Calculated properties

At the r2SCAN+rVV10 level, Br-adsorbed Ru(0001) (θ = 4.0 Br/nm², initially adsorbate-free surface) (0.76 nm² slab cell) (remark: from a provisional projection) shows a ⟨ICOHP⟩ of the Br–Ru bonds of an fcc-site Br adatom bonded to 3 Ru of -1.73 eV and an average order of the Br–Ru bonds as given by ICOBI for added bromine occupying an fcc hollow and attached to 3 Ru of 0.28.